Calculated properties

- CsTiO6I (P312), -1% biaxial strain in the (0001) plane: PBEsol0 calculated Eg^dir 4.480 eV